The (10-10) facet of Au2Pt7 [P-31m, trigonal] (t_film = 8.4 Å) was studied in TM, where its density of states within about 0.2 eV of the Fermi level equals 1.517 states/eV per atom.

The (010) facet of Ag3InMg2 [Cmmm, orthorhombic] (t_film = 20.8 Å) was studied in LDA, where its density of states within about 0.2 eV of the Fermi level equals 0.293 states/eV per atom.

The (11-20) facet of AlCu4Pt3 [R3m, rhombohedral] (t_film = 6.8 Å) was studied in vdW-DF3-opt1, where its density of states within about 0.2 eV of the Fermi level equals 0.691 states/eV per atom.

Within vdW-DF-cx, AuNi3Zn2 [P4/mmm, tetragonal] is found to have a density of states within about 0.2 eV of the Fermi level of 0.440 states/eV per atom.

Within rev-vdW-DF2, the (100) facet of Hf3MnZr2 [Cmmm, orthorhombic] (t_film = 4.9 Å) is found to have a density of states within about 0.2 eV of the Fermi level of 1.256 states/eV per atom.

The (0001) facet of Cu3In2 [P-3m1, trigonal] (t_film = 16.1 Å) was studied in LDA, where its density of states within about 0.2 eV of the Fermi level equals 0.357 states/eV per atom.

Within r2SCAN, C4HfNb2V [I4/mmm, tetragonal] is found to have a density of states within about 0.2 eV of the Fermi level of 0.376 states/eV per atom.

The (10-11) facet of Rh2Sn4Zn [R-3m, rhombohedral] (t_film = 3.7 Å) was studied in PBEsol, where its density of states within about 0.2 eV of the Fermi level equals 0.657 states/eV per atom.